First-principles data

fluorinated (-111) facet of m-HfO2 carrying 18.3 F per nm², one impact of a neutral 75 eV Ar atom, normal incidence, impact parameter 1.14 Å to F (1.0 Å above the top) and 1.30 Å to Hf (0.5 Å below the top), slab at 0 K; r2SCAN molecular dynamics (remark: one trajectory, not a mean); final E_k(remaining atoms) at t = 806 fs 10.12 eV; potential-energy increase ΔE_p in the final frame, at 806 fs 12.88 eV; final energy loss to the surrounding solid through damping after 806 fs 49.24 eV
α-cristobalite SiO2 (101), 4.9 OCH3 nm⁻², one impact of a neutral 25 eV Ar atom, incidence along the normal, b = 1.24 Å to H at height 1.9 Å above the top and b = 1.33 Å to C at height 0.8 Å above the top, aimed 0.1 Å from the highest Si atom, slab at 0 K; r2SCAN molecular dynamics (remark: the total energy wasn't well conserved; one trajectory, not a mean); final E_k(remaining atoms) at t = 318 fs 6.62 eV; potential-energy increase ΔE_p in the final frame, at 318 fs 6.37 eV; final energy loss to the surrounding solid through damping after 318 fs 11.20 eV
bare Si(100), with buckled dimers (p(2×2)), one impact of a neutral 25 eV Ar atom, incident at 75° from the normal, on a line that passes 1.56 Å from Si at the top and 1.55 Å from Si 0.7 Å below the top, slab at 0 K; r2SCAN molecular dynamics (remark: one trajectory, not a mean); final E_k(remaining atoms) at t = 244 fs 2.33 eV; potential-energy increase ΔE_p in the final frame, at 244 fs 1.92 eV; final energy loss to the surrounding solid through damping after 244 fs 0.75 eV
bare W(100), one impact of a neutral 25 eV He atom, incident along the normal, on a line that passes 1.45 Å from W at the top and 1.70 Å from W at the top, slab at 0 K; r2SCAN molecular dynamics (remark: one trajectory, not a mean); final E_k(remaining atoms) at t = 205 fs 4.00 eV; potential-energy increase ΔE_p in the final frame, at 205 fs 4.67 eV; final energy loss to the surrounding solid through damping after 205 fs 0.94 eV
Cl-covered Si0.5Ge0.5(100)(2×1) (two Cl per dimer, one on each atom), one impact of a neutral 35 eV Ar atom, polar angle 0°, aim 0.1 Å from highest Si, trajectory clearing Cl at 1.9 Å above the top by 0.64 Å and Si at the top by 0.10 Å, T_slab = 0 K; r2SCAN molecular dynamics (remark: the slab is thin for this impact; one trajectory, not a mean); final E_k(remaining atoms) at t = 464 fs 7.92 eV; potential-energy increase ΔE_p in the final frame, at 464 fs 12.56 eV; final energy loss to the surrounding solid through damping after 464 fs 12.86 eV
bare non-crystalline Al2O3, one impact of a neutral 15 eV Ar atom, incidence angle 0° from the normal, aimed 0.1 Å from the highest Al, line passing an Al (0.5 Å below the top) at 0.10 Å and an O (at the top) at 1.69 Å, 0 K; r2SCAN molecular dynamics (remark: the total energy wasn't well conserved; one trajectory, not a mean; a learned potential made the glass); final E_k(remaining atoms) at t = 192 fs 6.05 eV; potential-energy increase ΔE_p in the final frame, at 192 fs 5.52 eV; final energy loss to the surrounding solid through damping after 192 fs 2.55 eV
β-Si3N4(0001) surface with 6.0 OH/nm² and 6.0 NH/nm², one impact of a neutral 50 eV Ar atom, incident along the normal, on a line that passes 1.51 Å from H 1.1 Å above the top and 0.44 Å from H 0.5 Å above the top, slab at 0 K; r2SCAN molecular dynamics (remark: one trajectory, not a mean); final E_k(remaining atoms) at t = 326 fs 6.23 eV; potential-energy increase ΔE_p in the final frame, at 326 fs 12.55 eV; final energy loss to the surrounding solid through damping after 326 fs 25.62 eV
clean Mo(110), one impact of a neutral 50 eV Ar atom, normally incident, offset 0.1 Å from the centre of the widest interatomic gap at the top, straight-line path 1.56 Å from an outermost Mo and 1.72 Å from a second outermost Mo, T_s = 0 K; r2SCAN molecular dynamics (remark: one trajectory, not a mean); final E_k(remaining atoms) at t = 550 fs 9.68 eV; potential-energy increase ΔE_p in the final frame, at 550 fs 16.02 eV; final energy loss to the surrounding solid through damping after 550 fs 21.69 eV